Calculated properties

4H-Ge [P63/mmc] by optB88-vdW (remark: doubtful: differences from other cells or methods may come from unequal k-meshes, smearings or other settings) → lowest optical phonon frequency at Γ (imaginary shown as negative) 45.60 cm⁻¹
BaSrZr2O6 [Pmma, #51], Pmma-ordered, unlike-pair fraction 67% by r2SCAN → enthalpy of formation -3.63 eV/atom
Nb3WAl2C2 [P3m1, #156] by HSE12s → K0 203 GPa
K2SrPbSn2O7 [P3] by PBEsol → conduction-band effective mass 0.82 m_0
Ba3In2Se6 [I4/mmm, #139] by r2SCAN → enthalpy of formation -1.57 eV/atom
LaFeO3 [Imma, #74] by PBEsol → S-wave velocity of the polycrystalline material 3.064 km s⁻¹, elastic-constant Debye temperature TD 449.5 K
W4SeTe7 [Pm, #6] by LDA (remark: doubtful: it includes the strain energy of another functional's geometry) → enthalpy of formation -0.15 eV/atom
Nb2Ru [P-3m1] by PBEsol+SOC → D(E) averaged from about 0.2 eV below to about 0.2 eV above EF 0.488 states/eV per atom
CdIn2SnAs3P [Cc, #9] by SOGGA11 (remark: doubtful: it includes the strain energy of another functional's geometry) → enthalpy of formation -0.10 eV/atom
ZrMo2Se4Te2 [Cm, #8] by BEEF-vdW (remark: doubtful: it includes the strain energy of another functional's geometry) → enthalpy of formation -0.61 eV/atom
YGaN2 [P3m1, #156] by AM05 → V/N 14.7 Å³ per atom
IrPd2 [I4/mmm, #139], at a pressure of 8 GPa by PBEsol → D(E) averaged from about 0.2 eV below to about 0.2 eV above EF 1.698 states/eV per atom, avg. Fermi velocity vF 3.365 10⁵ m/s